Simulation summary

crystal & case & method & remark & s contribution to the local spin moment in the PAW sphere [electrons] & np↑ − np↓ within the atomic PAW sphere [electrons] & spin-up minus spin-down d occupation in the atom's PAW sphere [electrons] \\
\hline
non-crystalline Ga-Zn oxide of metal composition Ga:Zn = 1:2 & Zn atom (neighbours O at 1.89, 1.95 and 1.97 Å; nearest metal Ga at 2.55 Å; 5.38 Å from the defect) at an O vacancy holding one H (charge 0; as H on metal; the missing O was bonded to 2 Ga and 1 Zn; nearest metals Zn at 1.6 Å, Ga at 1.8 Å, Zn at 3.0 Å, Ga at 3.0 Å and Zn at 3.4 Å) & HSE06 on r2SCAN geometries & a learned potential made the glass; this form is never the stable one in HSE06 & 0.046 & 0.065 & 0.015 \\